compound & case & functional & remark & zero-point correction to the barrier height measured from the adsorbed reactants [eV] & zero-point correction to E$_{TS}$ − E(separated reactants) [eV] & zero-point energy correction to the reaction energy (separated reactants to separated products) [eV] \\
\hline
α-cristobalite SiO2(101) with 4.9 single silanols per nm² & reaction Ga-O-H* + SiMe3(NMe2) → Ga-O-SiMe3* + HNMe2 (next cycle's ligand exchange; following O-H* + GaMe3 → O-GaMe2* + CH4 and then O-GaMe2* + H2O → O-GaMe(OH)* + CH4 and then O-GaMe(OH)* + H2O → O-Ga(OH)2* + CH4; the grafted Ga is bonded to one O and one OH of the surface), 1.63 nm² cell & r²SCAN+rVV10 & the starting surface has a lower form & -0.04 & -0.03 & 0.06 \\